{"compound": "pristine RuAl (110) facet", "system": "surface Al atom (bonded to 6 Ru and 3 Al, and to Co of the adsorbate; level with the adsorbate-free surface's top heavy atom) beside intact adsorbed CoCp(CO)2, surface concentration Γ = 1.00 nm⁻²", "method": "PBEsol ΔSCF on r2SCAN+rVV10 geometries", "remark": "its lab check passed, but had no case like this", "binding energy offset of the aluminum 2p3/2 photoemission peak from the substrate's own peak [eV]": 0.22}
{"compound": "surface-hydroxylated (0001) α-Al2O3 (areal density of bridging OH = 15.3 nm⁻²)", "system": "Al atom (in C4H10AlO; bonded to O and C, and to 2 O of the surface) of the adsorbed product of the step O-H* + AlMe2(OiPr) → O-AlMe(OiPr)* + CH4, surface concentration Γ = 0.73 nm⁻²", "method": "PBEsol ΔSCF on r2SCAN+rVV10 geometries", "remark": "its lab check passed, but had no case like this; the product may have lower forms", "binding energy offset of the aluminum 2p3/2 photoemission peak from the substrate's own peak [eV]": -0.03}